Calculated properties

We ran SevenNet-l3i5 (machine-learned potential) on a Cs1 F6 Hg1 Na1(11-20) slab (No. 149) (5.9 Å slab) and found that its surface energy is 0.22 J/m². We ran DFT-PBEsol on a Co2 Cr1(010) slab (No. 63) (12.8 Å slab) and found that its mean distance to the nearest neighbour is 2.404 Å, its distance between the film's outermost nuclei is 11.29 Å and its shortest distance between two atoms is 2.386 Å. When Se substituting for N (next to 2 P) in Mg2PN3 (Cmc21) (1 in 18) is calculated with DFT (LDA), the net spin moment of the cell is 0.999 μB and the largest spin moment on one atom is 0.131 μB. We ran revTPSS on a Cs1 O2 Tl1(11-20) slab (No. 166) (3.5 Å slab) and found that its electron affinity is 2.09 eV. We ran DFT (LDA) on a neutral platinum vacancy (VPt) (site 2 of 2) in Hf1 Pt3 Se8 (No. 164) (simulation box of 36 atoms) and found that its density of states within about 0.4 eV of the Fermi level is 0.332 states/eV per atom. We ran PBEsol+D3(BJ) on an isolated sheet of astatine (No. 64) (number of layers: 2) and found that its ionization potential is 5.75 eV. When a neutral Nb vacancy (site 2 of 2) in TiNb2WAl12 (Cmm2) (48-atom cell) is calculated with DFT (LDA), the density of states within about 0.4 eV of the Fermi level is 0.253 states/eV per atom. When a neutral oxygen vacancy (VO) (site 1 of 2) in monoclinic Pb2CoTeO6 (No. 12) (simulation box of 30 atoms) is calculated with DFT-PBEsol, the net spin moment of the cell is 9 μB and the largest spin moment on one atom is 2.472 μB.